Task: estimate the r2SCAN meta-GGA result for tetragonal RbLiS (space group P4/nmm).
Answer: mean electron effective mass 0.36 electron masses

Q: What does r2SCAN meta-GGA give for Rb3GdSb2O6 (space group P-3m1)?
A: The effective density of valence states at 300 K is 1.3e+19 per cm³, the distance to the next valence band of its spin is 0.77 eV and the distance to the valence top of the other spin is 0.19 eV.

Task: estimate the r2SCAN meta-GGA result for La3Pd2Zn4 (space group C2/m).
Answer: bulk modulus 66 GPa

Q: What does r2SCAN meta-GGA give for monoclinic Cs₂KTl₃F₆ (space group C2/m)?
A: The hole mass (along b) is 2.4 m_e, the hole mass (at 2° from the normal to the ab plane) is 8.5 m_e and the hole mass (at 2° from a) is 29 m_e.

Task: estimate the r2SCAN meta-GGA result for tetragonal BaPdPtAs₂ (space group I4/mmm).
Answer: interband ε2 (0.5 eV) 30, interband ε2 (0.75 eV) 25, interband ε2 (1 eV) 21, interband ε2 (1.25 eV) 21, interband ε2 (1.5 eV) 17 and interband ε2 (2 eV) 13

Task: estimate the r²SCAN+rVV10 result for triclinic HfSe₂IBr (space group P1̄).
Answer: field gradient Vzz (Hf) -4.62 ×10²¹ V/m², field gradient's asymmetry (Hf) 0.46, quadrupole coupling size (Hf) 377 MHz, highest NQR line (Hf) 79.0 MHz, field gradient Vzz (I) -30.0 ×10²¹ V/m² and field gradient's asymmetry (I) 0.65

Task: estimate the r²SCAN+rVV10 result for Yb(O2)F2 (space group C2/m).
Answer: largest spin moment within a sphere 0.78 μB

Task: estimate the r²SCAN+rVV10 shifted to the HSE06 gap result for trigonal Ge₃TeSe₂ (space group P3m1).
Answer: refractive index at 589 nm (across c) 6.05 and refractive index at 589 nm (along c) 5.80

Q: What does r2SCAN meta-GGA give for orthorhombic LaRuGa₂ (space group Pnma)?
A: The mean interband ε2 from 800 to 2500 nm is 27.

Q: What does r²SCAN+rVV10 give for orthorhombic CsEuBr₃ (cesium europium bromide) (space group Pnma)?
A: The elastic constant (C44) is 7.2 GPa, the elastic constant (C55) is 13.3 GPa and the elastic constant (C66) is 8.3 GPa.

Q: What does r2SCAN meta-GGA give for tetragonal Ag₅Zn₄Ga (space group P4/mmm)?
A: The resistivity times mean free path along worst axis is 11.8 ×10⁻¹⁶ Ω m².

Task: estimate the HSE06 hybrid DFT result for monoclinic MoSbO₅ (space group P2₁/c).
Answer: sizes of the largest moments within atomic spheres (Mo) 0.47 μB

Q: What does r2SCAN meta-GGA give for monoclinic Hf₂AlSi (space group P2₁/m)?
A: The mean Bader charge (Hf) is 1.22 e, the mean Bader charge (Al) is -0.04 e and the mean Bader charge (Si) is -2.40 e.

Q: What does r²SCAN+rVV10 give for cubic Tl₃TaS₄ (space group I4̄3m)?
A: The distance to the next valence band is 0.17 eV.

Q: What does r²SCAN+U give for trigonal Ba₃MgPu₂O₉ (space group P3̄m1)?
A: The electrons per atom (filled shells, Ba 5p) is 5.9, the band centre from the valence band top (filled shells, Ba 5p) is -11.36 eV, the electrons per atom (filled shells, Pu 6d) is 1.7, the band centre from the valence band top (filled shells, Pu 6d) is -3.30 eV, the electrons per atom (filled shells, Pu 5f) is 4.7 and the band centre from the valence band top (filled shells, Pu 5f) is -1.69 eV.

Q: What does r2SCAN meta-GGA give for orthorhombic Nb₄ZnC₂ (space group Cmcm)?
A: The states at the Fermi level is 0.41 per eV per atom.

Task: estimate the r²SCAN+rVV10 result for Li2ScPuTe4 (space group P2/m).
Answer: band centre from the valence band top (filled shells, Te 5s) -10.79 eV, electrons per atom (filled shells, Te 5p) 4.7 and band centre from the valence band top (filled shells, Te 5p) -2.40 eV

Q: What does r²SCAN+U give for orthorhombic Cu₂Cr₂O₇ (copper(I) dichromate) (space group Fdd2)?
A: The volume is 12 Å³ per atom.

Q: What does r2SCAN meta-GGA give for tetragonal V₃Cr₂Pd (space group P4/mmm)?
A: The volume is 13 Å³ per atom.

Q: What does r2SCAN meta-GGA give for tetragonal Ba₂CaPt₄Sn₃ (space group P4̄m2)?
A: The interband ε2 (0.5 eV) is 71, the interband ε2 (0.75 eV) is 44, the interband ε2 (1 eV) is 21, the interband ε2 (1.25 eV) is 16, the interband ε2 (1.5 eV) is 18 and the interband ε2 (2 eV) is 11.

Q: What does r2SCAN meta-GGA give for Mg4IrGe (space group C2/c)?
A: The plasma frequency is 3.00 eV, the rms Fermi velocity is 3.59 ×10⁵ m/s, the resistivity times mean free path is 21.3 ×10⁻¹⁶ Ω m², the lowest plasma frequency is 2.69 eV, the highest plasma frequency is 3.21 eV and the resistivity times mean free path along best axis is 19.8 ×10⁻¹⁶ Ω m².

Task: estimate the r2SCAN meta-GGA result for HfRh5Ge (space group P4/mmm).
Answer: field gradient Vzz (Ge) 3.15 ×10²¹ V/m², field gradient's asymmetry (Ge) 0.00, quadrupole coupling size (Ge) 14.9 MHz and highest NQR line (Ge) 2.48 MHz

Task: estimate the r²SCAN+rVV10 result for trigonal AmSn₃I₈ (space group P3m1).
Answer: nearest neighbours (Sn–I) 3.19 Å and nearest neighbours (Am–I) 3.21 Å

Task: estimate the r2SCAN meta-GGA result for monoclinic MgGa₆Al₃ (space group P2₁/m).
Answer: plasma frequency 7.81 eV, rms Fermi velocity 10.5 ×10⁵ m/s, resistivity times mean free path 9.07 ×10⁻¹⁶ Ω m², lowest plasma frequency 7.36 eV, highest plasma frequency 8.21 eV and resistivity times mean free path along best axis 8.18 ×10⁻¹⁶ Ω m²